{"formula": "Ac2K3PrSe6", "sg": "C2/m", "xc": "HSE06", "remark": "4f levels left out", "theoretical band gap [eV]": 3.04}
{"formula": "C13H13NO6", "sg": "P-1", "xc": "HSE06", "theoretical band gap [eV]": 2.96}
{"formula": "CsBr4Cl", "sg": "I41/amd", "xc": "HSE06", "theoretical band gap [eV]": 2.37}
{"formula": "MnCl2·4H2O", "sg": "P21/c", "xc": "HSE06", "theoretical band gap [eV]": 5.35}
{"formula": "P2PuS6", "sg": "P42/m", "xc": "HSE06", "theoretical band gap [eV]": 1.32}
{"formula": "As5Cs3O9", "sg": "P31m", "xc": "HSE06", "theoretical band gap [eV]": 4.46}
{"formula": "Cr2InO6V", "sg": "R3", "xc": "HSE06", "theoretical band gap [eV]": 3.22}
{"formula": "Cs2GdYTe4", "sg": "P-3m1", "xc": "HSE06", "theoretical band gap [eV]": 1.98}
{"formula": "H2INa", "sg": "Pmmn", "xc": "HSE06", "theoretical band gap [eV]": 5.09}
{"formula": "Br3ClTh", "sg": "C2/m", "xc": "r2SCAN+rVV10", "theoretical band gap [eV]": 3.52}
{"formula": "C2H6OS", "sg": "P21/c", "xc": "HSE06", "theoretical band gap [eV]": 5.68}
{"formula": "NaNd2O6Os", "sg": "P21/c", "xc": "HSE06", "remark": "4f levels left out", "theoretical band gap [eV]": 2.68}
{"formula": "CsUV3O11", "sg": "P21/c", "xc": "HSE06", "theoretical band gap [eV]": 3.38}
{"formula": "BaPbF6", "sg": "R-3m", "xc": "HSE06", "theoretical band gap [eV]": 5.32}
{"formula": "In2SnTe", "sg": "I-42d", "xc": "HSE06", "theoretical band gap [eV]": 0.34}
{"formula": "Cs2Tl3OsO6", "sg": "C2/m", "xc": "HSE06", "theoretical band gap [eV]": 0.37}